PBEsol ΔSCF on r2SCAN+rVV10 geometries run on pristine Ir(111), C atom (bonded to H and 2 C, and to Ir of the surface) of intact adsorbed acetylacetone (enol), surface concentration Γ = 0.98 nm⁻² (remark: not checked against measurements) finished: core-level C 1s binding-energy shift (relative to C bonded to H and 2 C in gaseous Hacac, after adding the adsorbate-free surface's work function) = -0.28 eV
optB88-vdW//rev-vdW-DF2 run on HCl* dissociation to Cl* and H* on δ-Ni2Si(100) with Ni termination (indexed with b < a < c) (remark: not checked against measurements) finished: ΔE_rxn (species adsorbed separately) = -1.04 eV
DD-PBE0 on HSE06 geometries run on diamond cubic Si (Fd-3m), As on Si's site next to interstitial F, charge +1, spin 1/2, about Cs symmetry, nucleus: Si with 4 Si at 2.34 to 2.36 Å, 5.51 Å from the atom with the most spin, mean of 2 alike (remark: this charge is never the stable one; probably depends on the cell's size) finished: Voronoi spin population of the atom = 0.012 electrons
HSE06 (relaxed in HSE06) run on hydrogen interstitial defect in a-In-Ga-O, In/Ga = 1/5, avg. over sites (remark: a learned potential made the glass; not checked against measurements) finished: E_a,min (single proton hop to another O, q = +1) = 0.80 eV
PBEsol with a finer k-mesh on r2SCAN+rVV10 geometries run on shorted capacitor of wurtzite Al0.67Sc0.33N (0001) on Pt(111) and under Ti-ended TiN(111), 8 cation planes thick, ordered alloy with zigzag chains of the rarer cation, fcc Pt and rock-salt TiN strained to fit the film, abrupt single-domain model, polarized toward the top interface (remark: the same calculation in HSE06 missed its lab check; the top electrode is strained by up to 5.6%) finished: φ_Bn at the interface where P points from the electrode into the film = 1.56 eV, conduction-band offset from the electrode Fermi level (P toward the interface) = 1.44 eV, p-type Schottky barrier with polarisation pointing away from the interface = 1.25 eV, hole barrier height for polarization directed toward the interface = 1.37 eV
ωB97M-V//ωB97X-D3(BJ) run on the gas-phase dissociative electron attachment e⁻ + MoO2Cl2(AsH3) → MoOCl2(AsH3) + O⁻ (remark: not checked against measurements; far from the other functionals; a ground state's spin is unsure) finished: reaction threshold energy from thermochemistry at 0 K = 3.75 eV
r2SCAN + SOC run on anti-rutile dititanium nitride (remark: not checked against measurements) finished: ρ₀λ product along a (constant mean free path approximation) = 20.6 ×10⁻¹⁶ Ω m², ρ₀λ product along c (constant mean free path approximation) = 7.39 ×10⁻¹⁶ Ω m², product of bulk resistivity and electron mean free path, averaged over current directions, with constant mean free path = 12.9 ×10⁻¹⁶ Ω m²
transition-state theory on HSE06-D3(BJ)//r2SCAN+rVV10 run on amorphous Al2O3 film surface with an areal OH density of 7.2/nm², MoCl5 adsorbed on a full inhibitor layer of pyrrole (bound by pyrrole + OH* → C4H4N* + H2O; 2.7 per nm²), less one molecule per cell,, at a gas pressure of 10 Pa, in a 1.11 nm² simulation cell (remark: not checked against measurements; its electronic state is in doubt; one patch of a glass that a learned potential made; the slab has a lower form; with estimated vibrations) finished: log10(θ) at adsorption-desorption equilibrium for the intact molecule, 400 °C, reactions ignored = -0.4
PBEsol + non-self-consistent spin-orbit coupling on rescaled r2SCAN geometries run on molybdenum (Mo) (Im-3m), freestanding 1.26-nm-diameter nanowire oriented along the [100] direction, 25 atoms in one repeat length finished: g(E_F), electronic density of states per atom at the Fermi level = 1.08 states/(eV atom)
optB88-vdW//rev-vdW-DF2 run on the reaction Mo((CH3)3CN)2(N(CH3)2)(NH)* + H* → Mo((CH3)3CN)2(NH)* + HN(CH3)2* on Mo/N-terminated β-Mo2N(001) (remark: this method puts whole depositions too far uphill; the program warned about an electronic state) finished: ΔE_rxn (species adsorbed separately) = 0.36 eV
r2SCAN + Landauer transport run on nitrogen at the Σ5 [001](310) symmetrical tilt grain boundary in fcc rhodium, interstitially segregated, 4.38 solute atoms per square nanometre (remark: this method missed its lab check on pure metals' clean boundaries; may not be converged) finished: change in specific resistance relative to the clean grain boundary = 0.098 fΩ m², RA = 0.623 fΩ m², ⟨R⟩, average electron reflection probability = 59.5 %, Landauer–Büttiker conductance per unit area = 0.9562 ×10¹⁵ S/m²
ωB97M-V//ωB97X-D3(BJ) run on gas-phase dissociative electron attachment e⁻ + GaMe2(iBu) → GaMe2 + iBu⁻ (remark: not checked against measurements) finished: reaction threshold energy from thermochemistry at 0 K = 3.04 eV
r2SCAN+rVV10 run on strontium-doped zinc blende Zn0.67Mg0.33O, 8.33 at.% on the cation sublattice, unstressed, disorder represented by a single Zn28Mg16Sr4O48 quasirandom cell finished: cell volume divided by the number of cation sites = 24.54 Å3
PBE0-D3(BJ) run on gas-phase reaction Sn(tBu)4 → SnH(tBu)3 + Me2C=CH2 (remark: not checked against measurements) finished: reaction enthalpy change, ΔH_rxn (298 K) = 82.2 kJ mol⁻¹, reaction entropy at 298 K and 1 bar = 209 J/(mol K)
HSE06 ΔSCF on r2SCAN+rVV10 geometries run on hydroxylated α-cristobalite SiO2(101) (single silanols, 4.9 OH/nm²), surface O atom (bonded to H and Si, and to In of the adsorbate; donating an H bond to O; 0.1 Å below the adsorbate-free surface's top heavy atom) beside the adsorbed product of the step O-H* + InMe3 → O-InMe2* + CH4, surface concentration Γ = 0.61 nm⁻² (remark: its lab check passed, but had no case like this; the product may have lower forms) finished: O 1s BE (vs. E_vac of the adsorbate-free surface, one-point calibration to experiment) = 539.08 eV, ΔE_B(O 1s) relative to the substrate line = 1.12 eV
PBEsol + transition-state theory with r2SCAN vibrations run on Ni5Al3 (Cmmm), complex of one Al atom on an Ni site and one Ni vacancy, in the setting with a < b (remark: the same calculation in r2SCAN missed its lab check on diffusion in compounds; a lower path may exist) finished: log10 of the defect diffusion coefficient along the a axis in cm²/s at 300 °C = -21.4